Computed values

- CaMgAu2 (space group P4/mmm, #123): r2SCAN+SOC calculated electronic band gap 0.00 eV
- Nb5Ru6Pt (space group Immm, #71): r2SCAN cell volume per atom 15.6 A^3/atom
- ScRuPtSn (space group I-4m2), Sb substituting for Sn, 1 in 8: r2SCAN cell parameter a 4.298 Å, c-axis lattice parameter 7.261 Å, ⟨d⟩ from the doped site to its 12 NNs 2.889 Å, per-atom volume change ΔV/V0 0.066 %
- Hg3Zn3SeTe5 (space group Pm), Au substituting for Hg (site 3 of 3), 1 in 6: N12 (remark: doubtful: it includes the strain energy of another functional's geometry) energy of substitution 0.65 eV
- Ta3Mo2 (space group I4/mmm), (110) surface, 9.1 Å film: EAM (force field) E_surf 2.10 J/m²
- beta-Al2TiO5 (space group Cmcm), Ta substituting for Ti, 1 in 6: r2SCAN energy of substitution 1.84 eV
- Ti2TaZn6 (space group P6/mmm), Mg substituting for Zn, 1 in 18: r2SCAN cell parameter a 7.356 Å, c-axis lattice parameter 2.908 Å, ⟨d⟩ from the doped site to its 3 NNs 2.488 Å, per-atom volume change ΔV/V0 1.372 %
- Mg5Pd4Ni (space group P4/mmm), (101) surface, 11.8 Å film: HISS (remark: doubtful) work function Φ 3.70 eV
- In6GaTe4Se3 (space group Cm, #8), neutral antisite selenium on the tellurium sublattice (site 2 of 4), 42-atom supercell: PBEsol density of states within about 0.4 eV of the Fermi energy 0.427 states/eV per atom
- TaMo3W4B4 (space group Amm2, #38): r2SCAN (remark: doubtful: the cell and its end members may not have kept one structure) mixing enthalpy with respect to P4/mbm TaWB and P4/mbm MoWB -3.896 meV atom⁻¹
- SrCu2Sn (space group P63/mmc, #194): EV93 density of states within about 0.2 eV of the Fermi energy 0.360 states/eV per atom
- BaGa (space group I4/mmm, #139): r2SCAN cell parameter a 7.468 Å, c-axis lattice parameter 9.216 Å
- Ni2In-type FeNiGe: N12 (remark: not the ground state) calculated electronic band gap 0.00 eV
- Lu2Si2O7 (space group P41212), neutral Si vacancy, 44-atom cell: PBEsol M_tot per cell 2 μB, maximum spin magnetic moment on a single atom 0.687 μB
- silicon monotelluride (space group R-3m, #166), aluminum replacing silicon, on 1 of 14 sublattice sites: rVV10 energy of substitution -0.81 eV
- HfV6Sn6 (space group P6/mmm, #191), (10-11) facet, 12.4 Å slab: r2SCAN average nearest-neighbor distance 2.661 Å, slab thickness between the outermost nuclei 11.42 Å, shortest interatomic distance 2.358 Å
- Al5NP4 (space group I-4, #82), neutral aluminum-site vacancy (next to 1 N), 30-atom supercell: BLYP+D3 M_tot per cell 1 μB, maximum spin magnetic moment on a single atom 0.369 μB
- Rb2NaHgF6 (space group Fm-3m, #225), indium replacing mercury, on 1 of 4 sublattice sites: MACE-MPA-0 (machine-learned potential) energy of substitution -6.09 eV
- mullite-type Bi2Fe4O9, fluorine replacing oxygen (site 3 of 4), on 1 of 18 sublattice sites: r2SCAN (remark: not the ground state) M_tot per cell 39 μB, maximum spin magnetic moment on a single atom 3.994 μB
- Ti6GeSi2 (space group P31m, #157), hafnium replacing titanium (11-fold site), on 1 of 18 sublattice sites: HSE06 density of states within about 0.4 eV of the Fermi energy 0.437 states/eV per atom
- Cs4Tl2Rh2BrCl11 (space group Pm, #6), closely spaced dopants: TM (remark: doubtful: it includes the strain energy of another functional's geometry) pair interaction energy E_int (negative values indicate attraction) -0.002 eV
- Y2Co4Si3P (space group P4mm, #99), neutral silicon-site vacancy (site 3 of 3), 40-atom supercell: HSE06 (remark: doubtful: the average over energy may be far from the value at the Fermi level itself, and can even change the other way) near-EF spin polarization 5.81 %
- Sc4TiN5 (space group I4/mmm, #139), neutral scandium-site vacancy (site 1 of 2), 50-site supercell, all Δμ = 0 relative to the elemental phases: PBEsol E_form 6.93 eV
- V2Ir3Pt3 (space group P-6m2, #187), neutral antisite iridium on the vanadium sublattice (site 2 of 2), 24-atom supercell: r2SCAN density of states within about 0.4 eV of the Fermi energy 0.956 states/eV per atom